crystal, method, remark, log₁₀ of the forward rate constant k_f (s⁻¹) at 200 °C, log₁₀ of the forward rate constant k_f (s⁻¹) at 300 °C, log₁₀ of the forward rate constant k_f (s⁻¹) at 400 °C, "log10 of the reverse rate constant in s⁻¹ at 300 °C, per site at unit coverages", log10 of the fraction of gas-phase collisions with the surface that lead to reaction at 300 °C
HCOOH(a) → CHOH(a) + O(a) on the Mo(110) facet, harmonic transition-state theory on rev-vdW-DF2, this method missed its lab check on barriers, 9.3, 10.0, 10.4, -0.9, 0.0